| Compound | Symmetry | Method | Remark | Total magnetic moment per atom [μB/atom] | observed |
|---|---|---|---|---|---|
| U3Ir4Ge4 | Immm | r2SCAN | the magnetic order is undecided | 0.00 | - |
| hollandite KCr$_4$O$_8$ | - | PBEsol | - | 0.69 | saturation moment per atom 0.68 μB |
| Rb4AgAu4Zn | C2/m | r2SCAN | - | 0.00 | - |
| Cs$_7$Fe$_2$F$_{11}$ | I4/mmm, #139 | r2SCAN+U | - | 0.00 | - |
| La2Cu2Tl | P4/mbm | PBE | - | 0.00 | - |
| Na$_2$TiV$_2$O$_8$ | C2/m, #12 | r2SCAN+rVV10 | - | 0.00 | - |
| SrAuBi | P6$_3$/mmc, #194 | r2SCAN | - | 0.00 | - |
| Mn2AlTi3O8 | R-3m | r2SCAN | - | 0.50 | - |
| FeSnF$_6$ | P-1, #2 | r2SCAN+U | - | 0.00 | - |
| Dy$_3$Pd$_2$Si$_3$ | Cmcm, #63 | PBE | 4f moments left out | 0.00 | - |
| RbNaPtP2 | Cmcm | PBE | - | 0.00 | - |
| Na$_2$PtS$_2$ | Cmc2$_1$, #36 | HSEsol | - | 0.00 | - |
| Be$_2$CrF$_6$ | P-1, #2 | r2SCAN | - | 0.00 | - |
| Mn$_2$FeCl$_6$ | Pnnm, #58 | r2SCAN+U+rVV10 | - | 0.00 | - |
| Mn$_2$O(PO$_4$) | I4$_1$/amd, #141 | PBE | - | 0.00 | - |
| CsCl-type LaAg | Pm-3m | PBE | - | 0.00 | - |
| mercury(I) oxide (Hg$_2$O) | C2/c, #15 | r2SCAN+rVV10 | - | 0.00 | - |
| CaPbSiO$_5$ | C2/c, #15 | PBE | - | 0.00 | - |
| V$_6$SeS$_{11}$ | P31m, #157 | r2SCAN+rVV10 | the magnetic order is undecided | 0.33 | - |
| Cs$_4$RbGdSe$_4$ | Pmmn, #59 | PBE | - | 0.70 | - |
| Rb$_2$MnBr$_5$ | P4/mmm, #123 | r2SCAN+rVV10 | - | 0.00 | - |
| PON | C2 | r2SCAN+rVV10 | - | 0.00 | - |
| Na2DyInSe4 | R-3m | r2SCAN+rVV10 | 4f moments left out | 0.00 | - |
| Na$_2$PoI$_6$ | P-31m, #162 | r2SCAN+rVV10 | - | 0.00 | - |